the study of a defect (r²SCAN, against HSE06's band edges) predicts that a C_N center in Li3MgSiN3 (Pbca, no. 61) has a defect formation energy at mid-gap under the most favorable growth conditions of 1.24 eV.

learned potential, on a structure that it relaxed and DFT didn't gives a (100)-oriented surface of A15 Mo3Ge (Pm-3n, no. 223) an E_ads of CO (MLIP energy and geometry, no DFT relaxation) of -1.59 eV.

LDA predicts that a (111)-oriented surface of Sr4PtBO3N (P4/nmm, no. 129) has a work function Φ of 2.41 eV.

r2SCAN gives GdAg24Al7F48 (P-1, no. 2) an E_form of -2.28 eV per atom.

r2SCAN predicts that a (10-10)-oriented surface of Re3B4 (P63/mmc, no. 194) has a work function Φ of 4.91 eV.

r2SCAN gives Sc2Al2S2F7 (I4/mmm, no. 139) an E_form of -3.42 eV per atom.

r²SCAN+rVV10 predicts that a (110)-oriented surface of Cd6ZnSb2Te4 (C2, no. 5) (remark: may be polar) has a surface energy of 0.44 J/m^2.

r²SCAN+rVV10 predicts that ordered CdTe0.5Se0.5 (I-42d, no. 122) has an average volume per atom of 31.4 Å³/atom.

HSE06 predicts that Zn7TlInGe7As16 (P1) has an E_form of -0.20 eV per atom.

r2SCAN predicts that Cs2Rh3Se4 (Fmmm) has a calculated direct band gap of 0.79 eV.

r2SCAN predicts that Ni5Si3 (Pmmn) has an E_form of -0.48 eV per atom.

r2SCAN predicts that a (151)-oriented surface of TaNiB2 (Cmcm, no. 63) has a surface energy of 2.87 J/m^2.

PBEsol predicts that ZnTa2O6 (C2, no. 5) has a density of 7.82 g/cc and a formation energy with respect to competing phases of 53 meV/atom.

r2SCAN gives KGaTe2 (I4/mcm, no. 140) a modulus of rigidity (G) of 13 GPa and an elastic modulus of 33 GPa.

r2SCAN gives NaHg2AlO4 (P2/c, no. 13) an E_form of -1.55 eV per atom.

r2SCAN predicts that SnTaS4 (P3m1, no. 156) has an average volume per atom of 22.5 Å³/atom.

r2SCAN predicts that DyUO4 (I41/amd, no. 141) has an average volume per atom of 12.6 Å³/atom.

PBEsol predicts that La47MgNi15N (Cm) has an average volume per atom of 27.8 Å³/atom.

r2SCAN gives a (21-3)-oriented surface of Ni13Pd2 (P-1, no. 2) a surface energy of 1.95 J/m^2.

r2SCAN predicts that a (0001)-oriented surface of Ba13Au14Sb14 (P-3, no. 147) has a work function Φ of 1.53 eV.

r2SCAN gives NaHfTi2N4 (R-3m, no. 166) a bulk modulus of 166 GPa.

r2SCAN gives Hg2CdZnS4 (P-4m2) an average volume per atom of 24.1 Å³/atom.

r²SCAN+D4 predicts that AgTe5 (Cmcm, no. 63) has an average volume per atom of 29.5 Å³/atom.

HSE06 gives Mg5Bi2Te2 (P42/nmc, no. 137) a calculated direct band gap of 1.28 eV and a bandgap calculated with spin–orbit coupling (SOC) of 1.02 eV.

r2SCAN gives Fe2Co (P-3m1, no. 164) a bulk modulus of 197 GPa.

r²SCAN+U gives MgNiO3 (R-3, no. 148) a bulk modulus of 187 GPa.

r2SCAN gives a (130)-oriented surface of Mg2VO3 (Immm, no. 71) a surface energy of 1.22 J/m^2.

r²SCAN+rVV10 gives KHTe2O6F2 (P1) an average volume per atom of 13.5 Å³/atom.

r2SCAN predicts that a v_Se[0] center in TlGdSe2 (Fd-3m, no. 227) (Se-rich chemical potentials) has a defect formation energy of 4.06 eV.

PBEsol predicts that a (2-1-14)-oriented surface of ordered Na0.5Li0.5Hf0.5Zr1.5N3 (P3112, no. 151) has a surface energy of 1.15 J/m^2.

r2SCAN gives RbTlTi2O5 (C2/m) an average volume per atom of 16.4 Å³/atom.

r²SCAN+rVV10 gives a (15-1)-oriented surface of ordered Hg0.3Cd0.7F2 (C2/m, no. 12) a surface energy of 0.58 J/m^2.